Computed values

PBEsol on rescaled r²SCAN geometries run on cubic NiAl intermetallic in No. 221, isolated 0.41 nm thick (111) slab, 5-atomic-layer slab with two Al-terminated surfaces finished: density of states at the Fermi level = 0.335 states/(eV atom)